First-principles data

Ag3Sb2 (Ibam) was studied in DFT-LDA (remark: doubtful: it includes the strain energy of another functional's geometry), where its formation energy from the elements equals 0.12 eV per atom.
CrRu5Si4 (P4/mmm) was studied in PET-OMat-S (machine-learned potential) (remark: not the ground state), where its formation energy from the elements equals -0.50 eV per atom.
In2B2PSb3 (P-4m2) was studied in PET-OMat-S (machine-learned potential), where its formation energy from the elements equals 0.27 eV per atom.
Within r2SCAN+rVV10, ordered SrPb2I5.5Br0.5 (Pm) is found to have a formation energy from the elements of -1.43 eV per atom.